Calculated properties

| Crystal | Space group | Theory | Interband ε2 (3 eV) | Interband ε2 (5 eV) |
|---|---|---|---|---|
| monoclinic Ag₂Au₄In₃ | C2/m, no. 12 | r²SCAN | 6.9 | 3.5 |